Simulation summary

[LDA] Sb4Se3 (space group R-3m): calculated energy of the lowest unoccupied state relative to the highest occupied state = 0.000 eV
[optB88-vdW] Mn2CoAl (space group F-43m) (remark: doubtful): calculated energy of the lowest unoccupied state relative to the highest occupied state = 0.000 eV
[r2SCANh] Hg3SeTe2 (space group Imm2), Zn_Hg center (next to 2 Se and 2 Te), 1 out of 15 (remark: doubtful): calculated energy of the lowest unoccupied state relative to the highest occupied state = 0.182 eV
[HSE06] GaInAsSb (space group P-4m2), neutral Ga_In center, cell size N_atoms = 32: calculated energy of the lowest unoccupied state relative to the highest occupied state = 0.175 eV
[DD-r2SCANH] YGd3O6 (space group R-3), N_O center (site 2 of 2), with 4.17% nitrogen: calculated energy of the lowest unoccupied state relative to the highest occupied state = 3.453 eV, net spin magnetization integrated over the cell = 85 μB, highest spin magnetic moment among all atomic sites = 6.971 μB
[DD-r2SCANH] Ca2KO6I (space group R3), neutral Ca_I center, cell size N_atoms = 40: calculated energy of the lowest unoccupied state relative to the highest occupied state = 1.515 eV, net spin magnetization integrated over the cell = 5 μB, highest spin magnetic moment among all atomic sites = 1.009 μB
[CAM-B3LYP] Ga4InN5 (space group Cm), neutral Va_Ga center (site 1 of 4), cell size N_atoms = 30: calculated energy of the lowest unoccupied state relative to the highest occupied state = 2.798 eV, net spin magnetization integrated over the cell = 3 μB, highest spin magnetic moment among all atomic sites = 0.671 μB
[r2SCAN-L] spinel Ni2GeO4, Mn_Ge center, 1 out of 8: calculated energy of the lowest unoccupied state relative to the highest occupied state = 0.000 eV
[HSE12s] Sn7Ru3 (space group Im-3m): calculated energy of the lowest unoccupied state relative to the highest occupied state = 0.000 eV
[PBEsol] K2PtBr4 (space group P4/mmm), Te substituting for Br, 1 in 16: calculated energy of the lowest unoccupied state relative to the highest occupied state = 0.131 eV
[PBEsol] AlIn3Sb4 (space group R3m), Cd_In center (site 3 of 3), with 16.7% cadmium: calculated energy of the lowest unoccupied state relative to the highest occupied state = 0.000 eV
[HSE06] Ga2In3P4Sb (space group P1), neutral Ga_Sb center, cell size N_atoms = 40 (remark: doubtful): calculated energy of the lowest unoccupied state relative to the highest occupied state = 0.362 eV